First-principles data

Ga2CuTe4, slab model of the (101) surface, roughly 10 angstroms thick, using the ordered phase's crystallographic axes / DFT-r2SCAN / workfunction 5.29 eV
Al2CuNi3(1 1 0) surface (P4/mmm), film thickness 4.1 Å / DFT-HSE06 / workfunction 4.70 eV